1. LaHf2Pd9 intermetallic (P4/mmm), neutral La on the Pd site (site 3 of 4), 24-atom cell, from the pure elements: DFT-r2SCAN defect formation energy 4.54 eV